DFT results

At the r2SCAN meta-GGA level, PdSn2Sr (R-3m) shows a plasma frequency of 4.50 eV, a rms Fermi velocity of 8.32 ×10⁵ m/s, a resistivity times mean free path of 20.5 ×10⁻¹⁶ Ω m², a lowest plasma frequency of 3.45 eV, a highest plasma frequency of 4.95 eV and a resistivity times mean free path along best axis of 17.3 ×10⁻¹⁶ Ω m².

According to r2SCAN meta-GGA, B3NbRh (Cmcm) has a plasma frequency of 4.21 eV, a rms Fermi velocity of 5.28 ×10⁵ m/s, a resistivity times mean free path of 15.5 ×10⁻¹⁶ Ω m², a lowest plasma frequency of 3.38 eV, a highest plasma frequency of 4.90 eV and a resistivity times mean free path along best axis of 11.7 ×10⁻¹⁶ Ω m².

According to r²SCAN+rVV10, As3La6P2Se (C2/m) has a plasma frequency of 2.81 eV, a rms Fermi velocity of 6.47 ×10⁵ m/s, a resistivity times mean free path of 40.9 ×10⁻¹⁶ Ω m², a lowest plasma frequency of 2.65 eV, a highest plasma frequency of 2.92 eV and a resistivity times mean free path along best axis of 37.4 ×10⁻¹⁶ Ω m².

At the r2SCAN meta-GGA level, Y6Ni2Sb (Immm) shows a plasma frequency of 1.47 eV, a rms Fermi velocity of 1.58 ×10⁵ m/s, a resistivity times mean free path of 39.5 ×10⁻¹⁶ Ω m², a lowest plasma frequency of 1.42 eV, a highest plasma frequency of 1.52 eV and a resistivity times mean free path along best axis of 36.9 ×10⁻¹⁶ Ω m².

According to r2SCAN meta-GGA, Ba8SrIn4N (I4/m) has a plasma frequency of 1.39 eV, a rms Fermi velocity of 2.15 ×10⁵ m/s, a resistivity times mean free path of 64.4 ×10⁻¹⁶ Ω m², a lowest plasma frequency of 1.36 eV, a highest plasma frequency of 1.43 eV and a resistivity times mean free path along best axis of 53.5 ×10⁻¹⁶ Ω m².

According to r²SCAN+rVV10, SbSe2Sn3 (Pnma) has a plasma frequency of 3.48 eV, a rms Fermi velocity of 5.90 ×10⁵ m/s, a resistivity times mean free path of 26.5 ×10⁻¹⁶ Ω m², a lowest plasma frequency of 2.61 eV, a highest plasma frequency of 4.20 eV and a resistivity times mean free path along best axis of 20.6 ×10⁻¹⁶ Ω m².

According to r2SCAN meta-GGA, Au2CuZn (P4/mmm) has a plasma frequency of 8.96 eV, a rms Fermi velocity of 13.2 ×10⁵ m/s, a resistivity times mean free path of 8.19 ×10⁻¹⁶ Ω m², a lowest plasma frequency of 8.92 eV, a highest plasma frequency of 9.05 eV and a resistivity times mean free path along best axis of 8.14 ×10⁻¹⁶ Ω m².

According to r²SCAN+rVV10, AlBa4Sb4 (P42/nmc) has a plasma frequency of 1.69 eV, a rms Fermi velocity of 2.53 ×10⁵ m/s, a resistivity times mean free path of 45.3 ×10⁻¹⁶ Ω m², a lowest plasma frequency of 1.63 eV, a highest plasma frequency of 1.71 eV and a resistivity times mean free path along best axis of 44.0 ×10⁻¹⁶ Ω m².

At the r2SCAN meta-GGA level, Y2AgZn4Al3 (P-4m2) shows a plasma frequency of 5.04 eV, a rms Fermi velocity of 7.25 ×10⁵ m/s, a resistivity times mean free path of 14.9 ×10⁻¹⁶ Ω m², a lowest plasma frequency of 4.75 eV, a highest plasma frequency of 5.17 eV and a resistivity times mean free path along best axis of 13.8 ×10⁻¹⁶ Ω m².

According to r²SCAN+rVV10, PdF4 (Cmce) has a plasma frequency of 0.94 eV, a rms Fermi velocity of 0.96 ×10⁵ m/s, a resistivity times mean free path of 61.8 ×10⁻¹⁶ Ω m², a lowest plasma frequency of 0.43 eV, a highest plasma frequency of 1.19 eV and a resistivity times mean free path along best axis of 38.1 ×10⁻¹⁶ Ω m².

At the r2SCAN meta-GGA level, Sc5RhPt2 (Pbam) shows a plasma frequency of 2.34 eV, a rms Fermi velocity of 2.41 ×10⁵ m/s, a resistivity times mean free path of 23.8 ×10⁻¹⁶ Ω m², a lowest plasma frequency of 2.04 eV, a highest plasma frequency of 2.68 eV and a resistivity times mean free path along best axis of 20.4 ×10⁻¹⁶ Ω m².

According to r2SCAN meta-GGA, CGd2Sc2Si2 (I4/mmm) has a plasma frequency of 1.20 eV, a rms Fermi velocity of 4.06 ×10⁵ m/s, a resistivity times mean free path of 152 ×10⁻¹⁶ Ω m², a lowest plasma frequency of 1.01 eV, a highest plasma frequency of 1.50 eV and a resistivity times mean free path along best axis of 110 ×10⁻¹⁶ Ω m².